First-principles data

Compound  Symmetry  Theory  Remark  Formation energy from the elements [eV/atom]
MgRuIrSn  F-43m  DFT (LDA)  doubtful: it includes the strain energy of another functional's geometry  -0.24
hexagonal Al9BaMn2  P6/mmm, hexagonal  SevenNet-0 (machine-learned potential)  -  -0.30
rhombohedral Sb3Te2  R-3m, rhombohedral  DFT-PBEsol  -  -0.05
tetragonal Ir3MgZr2  P4/mmm, tetragonal  DFT-PBEsol  -  -0.71
cubic Al2CNb3  P4132, cubic  DFT-r2SCAN  -  -0.58
monoclinic Hf2N4NbV  Cm, monoclinic  rMS-RPBEl  doubtful: it includes the strain energy of another functional's geometry  -1.27
trigonal Na2S3SeTa2  P3m1, trigonal  PET-OMAD-S (machine-learned potential)  -  -1.19
tetragonal MnPt3Si4Sr2  P-4m2, tetragonal  TM  -  -0.77